Computed values

Within r2SCAN+rVV10, InSbS₄ (P2/m) (T = 600 K) is found to have a median mean free path Λ of thermal energy carriers of 26 nm, a median speed of heat-carrying phonons of 2.9 km s⁻¹ and a median relaxation time of heat-carrying phonons of 7.7 ps.

PrAsO4 (I41/a) (at 600 K) was studied in r²SCAN, where its median mean free path Λ of thermal energy carriers equals 18 nm, its median speed of heat-carrying phonons equals 3.0 km s⁻¹ and its median relaxation time of heat-carrying phonons equals 4.9 ps.

Within r²SCAN, InAlP₂ (I4̄2d) (T = 600 K) is found to have a median mean free path Λ of thermal energy carriers of 370 nm, a median speed of heat-carrying phonons of 3.1 km s⁻¹ and a median relaxation time of heat-carrying phonons of 100 ps.

calcite-type InBO₃ (T = 600 K) was studied in r²SCAN, where its median mean free path Λ of thermal energy carriers equals 23 nm, its median speed of heat-carrying phonons equals 3.3 km s⁻¹ and its median relaxation time of heat-carrying phonons equals 5.7 ps.

Within r2SCAN+U, YVF₅ (C2/c) (T = 300 K) is found to have a median mean free path Λ of thermal energy carriers of 13 nm, a median speed of heat-carrying phonons of 3.3 km s⁻¹ and a median relaxation time of heat-carrying phonons of 3.4 ps.

Within r2SCAN+U, CaV₂O₅ (Pmmn) (T = 600 K) is found to have a median mean free path Λ of thermal energy carriers of 4.7 nm, a median speed of heat-carrying phonons of 3.1 km s⁻¹ and a median relaxation time of heat-carrying phonons of 1.6 ps.

trigonal Mg₃As₂ (T = 300 K) was studied in r²SCAN, where its median mean free path Λ of thermal energy carriers equals 8.9 nm, its median speed of heat-carrying phonons equals 2.9 km s⁻¹ and its median relaxation time of heat-carrying phonons equals 2.6 ps.

Within r²SCAN, YSF (R3̄m) (T = 300 K) is found to have a median mean free path Λ of thermal energy carriers of 27 nm, a median speed of heat-carrying phonons of 2.9 km s⁻¹ and a median relaxation time of heat-carrying phonons of 7.9 ps.

Ca2V2O7 (P-1) (at 300 K) was studied in r²SCAN, where its median mean free path Λ of thermal energy carriers equals 8.8 nm, its median speed of heat-carrying phonons equals 2.9 km s⁻¹ and its median relaxation time of heat-carrying phonons equals 2.8 ps.

Within r²SCAN, Ba₆Lu₂W₃O₁₈ (R3̄m) (T = 600 K) is found to have a median mean free path Λ of thermal energy carriers of 6.5 nm, a median speed of heat-carrying phonons of 2.3 km s⁻¹ and a median relaxation time of heat-carrying phonons of 2.7 ps.

InAlF6 (R-3) (at 300 K) was studied in r²SCAN, where its median mean free path Λ of thermal energy carriers equals 30 nm, its median speed of heat-carrying phonons equals 3.2 km s⁻¹ and its median relaxation time of heat-carrying phonons equals 9.0 ps.

Within r2SCAN+rVV10, zinc blende CdSe (F4̄3m) (T = 300 K) is found to have a median mean free path Λ of thermal energy carriers of 150 nm, a median speed of heat-carrying phonons of 1.8 km s⁻¹ and a median relaxation time of heat-carrying phonons of 78 ps.

Within r²SCAN, KSrNb2O6F (Immm) (at 300 K) is found to have a median mean free path Λ of thermal energy carriers of 5.6 nm, a median speed of heat-carrying phonons of 3.0 km s⁻¹ and a median relaxation time of heat-carrying phonons of 2.4 ps.

Within r²SCAN, Li₃BP₂O₈ (P1̄) (T = 300 K) is found to have a median mean free path Λ of thermal energy carriers of 18 nm, a median speed of heat-carrying phonons of 3.6 km s⁻¹ and a median relaxation time of heat-carrying phonons of 4.1 ps.

Within r²SCAN, CuMg4O5 (C2/m) (at 600 K) is found to have a median mean free path Λ of thermal energy carriers of 29 nm, a median speed of heat-carrying phonons of 5.1 km s⁻¹ and a median relaxation time of heat-carrying phonons of 5.5 ps.

Within r2SCAN+rVV10, YBiOS₂ (P4/nmm) (T = 300 K) is found to have a median mean free path Λ of thermal energy carriers of 11 nm, a median speed of heat-carrying phonons of 2.6 km s⁻¹ and a median relaxation time of heat-carrying phonons of 4.4 ps.

Within r2SCAN+rVV10, Cs₂Pd₃Te₄ (Fmmm) (T = 300 K) is found to have a median mean free path Λ of thermal energy carriers of 15 nm, a median speed of heat-carrying phonons of 1.3 km s⁻¹ and a median relaxation time of heat-carrying phonons of 10 ps.

Ag2CdSnTe3S (Cm) (at 300 K) was studied in r2SCAN+rVV10, where its median mean free path Λ of thermal energy carriers equals 27 nm, its median speed of heat-carrying phonons equals 1.4 km s⁻¹ and its median relaxation time of heat-carrying phonons equals 18 ps.

CoRu₃ (P6̄m2) (T = 600 K) was studied in r²SCAN, where its median mean free path Λ of thermal energy carriers equals 9.5 nm, its median speed of heat-carrying phonons equals 2.2 km s⁻¹ and its median relaxation time of heat-carrying phonons equals 4.4 ps.

Ba3Ga(BO3)3 (R-3) (at 600 K) was studied in r²SCAN, where its median mean free path Λ of thermal energy carriers equals 23 nm, its median speed of heat-carrying phonons equals 2.9 km s⁻¹ and its median relaxation time of heat-carrying phonons equals 6.2 ps.

Within r²SCAN, MnSc₂Se₄ (C2/m) (T = 300 K) is found to have a median mean free path Λ of thermal energy carriers of 14 nm, a median speed of heat-carrying phonons of 2.3 km s⁻¹ and a median relaxation time of heat-carrying phonons of 6.1 ps.

Li₄TaNb₃O₁₂ (R3) (T = 300 K) was studied in r²SCAN, where its median mean free path Λ of thermal energy carriers equals 21 nm, its median speed of heat-carrying phonons equals 3.5 km s⁻¹ and its median relaxation time of heat-carrying phonons equals 5.1 ps.

SrGe₄O₉ (P321) (T = 300 K) was studied in r²SCAN, where its median mean free path Λ of thermal energy carriers equals 3.8 nm, its median speed of heat-carrying phonons equals 1.8 km s⁻¹ and its median relaxation time of heat-carrying phonons equals 2.3 ps.

BiMnIrO6 (P42nm) (at 600 K) was studied in r2SCAN+U, where its median mean free path Λ of thermal energy carriers equals 5.2 nm, its median speed of heat-carrying phonons equals 2.3 km s⁻¹ and its median relaxation time of heat-carrying phonons equals 2.4 ps.